First-principles data

Task: estimate the DFT (r2SCAN) result for the (100) surface of Hf3ZrC4 [#221] (remark: on the HfC side of (100), N next to Hf, H to C).
Answer: energy of NH3's fragments side by side in r2SCAN -0.49 eV

Q: What does DFT (r2SCAN) give for the (130) surface of CaTi4N6 [#63]?
A: The surface energy is 1.28 J/m2.

Q: What does hybrid DFT (HSE06) give for Na2ZnGeO4 [Pc]?
A: The magnetic moment is 0.00 μB/atom.

Task: estimate the r²SCAN+rVV10 result for Hf5O2 [C2/c].
Answer: density 13.55 g/cm³, energy above competing phases 15 meV/atom, cohesive energy 7.28 eV/atom and states at Fermi level 0.26 per eV per atom